Calculated properties

Calculations on a Cr-on-Ga substitution (Cr_Ga) in beta-Ga2O3 (C2/m) (charge 0, spin 3/2, on the Ga site with 6 O at a mean 2.00 Å, about Cs symmetry) with PBEsol on HSE06 geometries yield a total chromium spin population of 2.77 electrons, a total gallium spin population of 0.05 electrons and a total oxygen spin population of 0.17 electrons.

With HSE06, we obtain for a Cr-on-In substitution (Cr_In) in bixbyite In2O3 (charge 0, spin 3/2, on the In site with 6 O at a mean 2.18 Å, about S6 symmetry) a total chromium spin population of 2.92 electrons, a total indium spin population of 0.04 electrons and a total oxygen spin population of 0.05 electrons.